First-principles data

| compound | space group | functional | result |
|---|---|---|---|
| YFeSb2 | P4/nmm, no. 129 | r²SCAN | plasma frequency 4.29 eV; rms Fermi velocity 6.49 ×10⁵ m/s; resistivity times mean free path 23.0 ×10⁻¹⁶ Ω m²; lowest plasma frequency 1.57 eV; highest plasma frequency 5.14 eV; resistivity times mean free path along best axis 16.8 ×10⁻¹⁶ Ω m² |
| RbAg2AsO4 | I-42m, no. 121 | r²SCAN | electron density of states mass 0.32 m_e; effective density of conduction states at 300 K 4.6e+18 per cm³; distance to the next conduction band 4.46 eV; hole mass 1.4 m_e; hole density of states mass 1.4 m_e; effective density of valence states at 300 K 4.2e+19 per cm³ |
| C10H9BrCuNS | P-1 | r²SCAN+rVV10 | nearest neighbours (H–C) 1.08 Å; nearest neighbours (C–C) 1.33 Å; nearest neighbours (N–C) 1.34 Å; nearest neighbours (C–S) 1.72 Å; nearest neighbours (Cu–C) 1.85 Å; nearest neighbours (Cu–Br) 2.35 Å |
| Na2CaThSe4 | P2/m | r²SCAN+rVV10 | mean Bader basin volume (Na) 9.7 Å³; mean Bader basin volume (Ca) 13.8 Å³; mean Bader basin volume (Th) 21.9 Å³; mean Bader basin volume (Se) 39.4 Å³ |
| RbAuInCl6 | C2, no. 5 | r²SCAN+rVV10 | net magnetic moment 0.00 μB per atom |
| LaAcPa2O8 | I-4m2 | r²SCAN | mean Bader basin volume (La) 17.5 Å³; mean Bader basin volume (Ac) 19.8 Å³; mean Bader basin volume (Pa) 15.5 Å³; mean Bader basin volume (O) 13.1 Å³ |
| Zr4CuSi | P4/mcc, no. 124 | r²SCAN | states at the Fermi level 1.00 per eV per atom |
| Ca3Ga3Al | C2/m, no. 12 | r²SCAN | nearest neighbours (Ga–Ga) 2.55 Å; nearest neighbours (Ga–Al) 2.63 Å; nearest neighbours (Ca–Ga) 3.13 Å |